DFT results

Crystal  System  Theory  Remark  Lower limit of log10 of the uptake rate on Cu(111) over that on TiO2 (150 °C)  Lower limit of log10 of the uptake rate on Cu(111) over that on TiO2 (250 °C)  Lower limit of log10 of the uptake rate on Cu(111) over that on TiO2 (350 °C)  Upper limit of log10 of the uptake rate on Cu(111) over that on TiO2 (150 °C)  Upper limit of log10 of the uptake rate on Cu(111) over that on TiO2 (250 °C)  Upper limit of log10 of the uptake rate on Cu(111) over that on TiO2 (350 °C)
clean Cu(111) compared with amorphous TiO2 with an OH density of 4.1 nm⁻²  initial uptake of HfCl4 after the inhibitor pyridine (100 Pa; a layer with a one-molecule gap in each cell wherever it stays), P_prec = 10 Pa  transition-state theory on optB88-vdW//r2SCAN+rVV10 (no better than guessing on published processes)  r2SCAN+rVV10 missed its lab check on sticking probabilities; first steps on ideal surfaces, not a film's selectivity; one patch of a glass that a learned potential made; the limits are for a further step that takes 1 s or no time; this approach missed its lab check on selectivity; uptake on Cu(111) is rough; uptake on TiO2 may be too high  -8.1  -9.6  -10.6  0.0  0.0  0.0